According to r2SCAN, ZnPtSc [#62] has a formation enthalpy of -0.99 eV per atom.
At the r2SCAN level, Nb6ZnTe [Pm-3] shows a formation enthalpy of -0.13 eV per atom.
At the r2SCAN level, CaMgP2O7 (calcium magnesium diphosphate) [#5] shows a formation enthalpy of -2.88 eV per atom.
At the PBEsol level, CuPt7Zr4Sc4 [#215] shows a formation enthalpy of -0.96 eV per atom.
At the r2SCAN level, Pt2Ir2B [#156] shows a formation enthalpy of -0.11 eV per atom.
At the r²SCAN+rVV10 level, LuCd2 [P6/mmm] shows a formation enthalpy of -0.30 eV per atom.
At the r2SCAN level, Pb2TlYb2 [#65] shows a formation enthalpy of -0.52 eV per atom.
According to r2SCAN, LuTiN2 [R-3m] has a formation enthalpy of -1.93 eV per atom.